{"formula": "SrMnF₅", "sg": "C2/c, No. 15", "case": "point defect Co_Mn, 1 out of 4", "xc": "HSE06", "remark": "not the ground state", "calculated energy of the lowest unoccupied state relative to the highest occupied state [eV]": 2.170, "total spin magnetic moment of the cell [μB]": 16, "maximum spin magnetic moment on a single atom [μB]": 3.767}
{"formula": "Zr₅Ta₃Co₂Ni₂", "sg": "Cm, No. 8", "xc": "EAM (force field)", "modulus of rigidity (Hill average) [GPa]": 51.80, "Young's modulus (Voigt–Reuss–Hill average) [GPa]": 139.4, "maximum zone-centre vibrational frequency of the computational cell [cm⁻¹]": 291.9, "mixing energy relative to Ta₄CoNi and Zr₄CoNi in the Cmme structure [meV per atom]": -74.39, "ν_VRH": 0.346, "longitudinal wave speed c_L in a polycrystal [km s⁻¹]": 4.679}
{"formula": "NbGaF₆", "sg": "R3̄, No. 148", "case": "point defect Zr_Nb, 1 out of 4", "xc": "mBEEF", "maximum spin magnetic moment on a single atom [μB]": 0.194}
{"formula": "AcCuF6", "sg": "R-3m", "case": "(11-20) surface, 10.7 Å film", "xc": "HSE12", "net magnetization [Bohr magnetons per atom]": 0.25}